Simulation summary

At the EV93 level, C3FLa2NaO9 [P-6m2, no. 187] (remark: doubtful) shows a me* of 6.03 m0. At the r²SCAN level, ordered Ge0.75Si0.25 [P3m1, no. 156] shows a cell volume per atom of 22.1 Å^3/atom. According to PBEsol, Au2SrSnCl6 [R-3] has a cell volume per atom of 28.4 Å^3/atom. At the HSE06 level, AgInIrMg [F-43m, no. 216] (remark: without LO-TO splitting) shows a maximum zone-center phonon frequency (no LO-TO splitting) of 251 1/cm.